Simulation summary

At the PBEsol + defect scattering theory level, PdAl in P213 (remark: not checked against measurements) shows a residual resistivity per at.% of excess Pd (dilute limit, with Pd on Al's site as the compensating defect) of 43.7 μΩ cm and a residual resistivity per at.% of excess Al (dilute limit, with Al on Pd's site as the compensating defect) of 15.5 μΩ cm.
According to r2SCAN + defect scattering theory, Pd2Al3 in P-3m1 (remark: not checked against measurements) has a residual resistivity per at.% of excess Pd (dilute limit, with interstitial Pd as the compensating defect) of 11.5 μΩ cm and a residual resistivity per at.% of excess Al (dilute limit, with Al on Pd's site as the compensating defect) of 7.89 μΩ cm.